We ran DFT (r2SCAN) on Sr2Fe2Ge2N [C2/m, #12] and found that its shear modulus is 39 GPa and its Young's modulus is 95 GPa.

When Cs3PbCu4(SO4)8 [P1, #1] is calculated with r2SCAN+U, the shear modulus is 17 GPa and the Young's modulus is 43 GPa.

We ran r2SCAN+U on Mn2GaO4 [Imma, #74] and found that its shear modulus is 56 GPa and its Young's modulus is 151 GPa.

When Cu2GaAlO4 [P2/m, #10] is calculated with r2SCAN+rVV10, the shear modulus is 77 GPa and the Young's modulus is 202 GPa.